Calculated properties

- tetragonal PbGa4Li5 in I4_1/a: the learned potential PET-MAD, at its own relaxed structure and not DFT's V_atom (MLIP) 17.00 A^3/atom, MLIP formation energy -0.296 eV/atom, ΔE above competing phases (ML potential) 69 meV/atom